Calculated properties

## Li2N2S3O3 (#5), +2% uniaxial strain along [100]
DFT (LDA) results
calculated band gap: 0.41 eV

## TiZrO4 (Cmmm), at 5 GPa
DFT-PBEsol results
volume: 11.3 Å³/atom

## K4Cu3FeF12 (Amm2)
PBE+U results
volume: 14.3 Å³/atom

## SnSi5Ge6 (#8)
vdW-DF-cx results
volume: 22.8 Å³/atom

## CuCaS2 (#123)
SevenNet-0 (machine-learned potential) results
bulk modulus: 55 GPa

## GeSb2Te4 (#160)
LAK results
remark: doubtful: it includes the strain energy of another functional's geometry
formation energy: 0.01 eV/atom
observed: GeSb2Te4 (phase not stated): formation enthalpy = -0.136 eV/atom

## ScSbS3, 2D sheet
DFT-PBE results
mean electron effective mass: 0.31 m_e

## SnGeSi2O8 (P1), +0.75% uniaxial strain along [001]
HSE06@PBE results
calculated band gap: 5.26 eV